First-principles data

In2Se2S (space group C2/m), interstitial H, in the growth that favours it most | r2SCAN+rVV10 with HSE06 band edges (remark: The perfect crystal gains by a distortion that a defect or a carrier set off in another calculation, so it is probably unstable at 0 K, and these numbers are for the undistorted form) | formation energy with Fermi level in mid gap 0.74 eV
BaSn(PO4)2 (space group C2/m), Sb on Sn's site | r2SCAN with HSE06 band edges | zero phonon line (hole capture at charge -1) 3.55 eV | relaxation energy (hole capture at charge -1) 1.52 eV | mean phonon energy (hole capture at charge -1) 73 meV | lower bound on the Huang Rhys factor (hole capture at charge -1) 20.7 | classical barrier to nonradiative capture (hole capture at charge -1) 0.68 eV | emission peak if radiative (hole capture at charge -1) 2.03 eV